Calculated properties

Within r2SCAN+rVV10, MoSi2-type TaNi2(110)/rhombohedral ZrCl2(0001) (remark: this method failed a lab check: work of separation) is found to have a work of separation of 0.398 J/m².